At the r²SCAN+rVV10 shifted to the HSE06 gap level, CuPSe4 (space group C2/c) shows a calculated onset–gap separation (E_onset − E_gap) of 0.12 eV, an E_onset (direct absorption, α = 10/μm) of 1.61 eV, a direct absorption coefficient at 589 nm of 33 per μm and an ideal solar cell efficiency η (thickness L = 0.5 μm, direct absorption) of 29.7 %.
At the DFT (r2SCAN) level, hexagonal Ir₂Si₃ (space group P6₃/mmc) shows a (ρλ)_max (worst transport axis) of 21.4 ×10⁻¹⁶ Ω m².
According to DFT (r2SCAN), tetragonal Cr₄Ru (space group I4/m) has a DOS(EF) of 0.54 per eV per atom.
According to DFT (r2SCAN), Ba2PdZn3Ge4 (space group P-4m2) has a L* (CIELAB colour) of 75, an a* coordinate in CIELAB color space of -1, a CIE 1976 b* coordinate of -4 and a C* value in CIELAB color space of 4.
At the r²SCAN+rVV10 shifted to the HSE06 gap level, triclinic PtSe₂Br₆ (space group P1̄) shows a calculated onset–gap separation (E_onset − E_gap) of 0.02 eV, an E_onset (direct absorption, α = 10/μm) of 2.66 eV, a direct absorption coefficient at 589 nm of 0.00 per μm and an ideal solar cell efficiency η (thickness L = 0.5 μm, direct absorption) of 13.3 %.
According to DFT (r2SCAN), tetragonal SrRh₂P₂ (space group I4/mmm) (remark: metallic, and in good metals electrons carry most of the heat) has an electronic thermal conductivity κe at 300 K estimated using the Wiedemann-Franz law of 20 W/(m·K), a B/G of 2.31, a longitudinal speed of sound of 4.83 km/s, a transverse sound velocity of 2.53 km/s, a Debye-averaged speed of sound of 2.83 km/s, a Debye temperature (ΘD) of 319 K and a glass limit of κ_lat of 0.79 W/(m·K).
At the DFT (r2SCAN) level, La2Au2Ga (space group P4/mbm) shows a (ρλ)_max (worst transport axis) of 19.6 ×10⁻¹⁶ Ω m².
According to DFT (r2SCAN), Er5Ni2In4 (space group Pbam) has a second-order elastic constant C44 of 48.2 GPa, a second-order elastic constant C55 of 57.3 GPa and a second-order elastic constant C66 of 45.7 GPa.
According to DFT (r2SCAN), Ag5Au6In (space group Immm) has an average Ag Bader charge of 0.19 e, an average Au Bader charge of -0.30 e and an average In Bader charge of 0.83 e.
At the DFT (r2SCAN) level, Li2Ba3PaO6 (space group P-3m1) shows a Li–O nearest-neighbor distance of 1.87 angstrom, a Pa–O nearest-neighbor distance of 2.17 angstrom and a Ba–O nearest-neighbor distance of 2.86 angstrom.
At the DFT (r2SCAN) level, orthorhombic SrCa₂WN₄ (space group Pmn2₁) shows an effective mass of electrons of 0.93 m0.
At the DFT (r2SCAN) level, Rh3PdB2 (space group C2/m) shows an average volume per atom of 12.2 Å³ per atom.
According to r²SCAN shifted to the HSE06 gap, trigonal SrZrTeO₆ (space group P3̄1c) has a n∞ of 1.83, an electronic dielectric constant of 3.34, a 589 nm refractive index of 1.86, a long-wavelength Δn of 0.098, a Δn at 589 nm of 0.106 and a νd of 43.
At the DFT (r2SCAN) level, tetragonal NbZn₂In (space group P4/mmm) shows a calculated band gap of 0.00 eV.
At the r²SCAN+rVV10 level, monoclinic CsTl₂ClF₂ (space group P2₁/m) shows a distance to the convex hull of 50 meV/atom, a cohesive energy Ec of 3.42 eV/atom, a calculated density of 6.08 g cm⁻³ and an energy of formation including the spin-orbit interaction of -1.938 eV/atom.
According to r²SCAN+rVV10, CsNaLaCl5 (space group C2/c) has an average Cs Bader charge of 0.89 e, an average Na Bader charge of 0.89 e, an average La Bader charge of 2.13 e and an average Cl Bader charge of -0.78 e.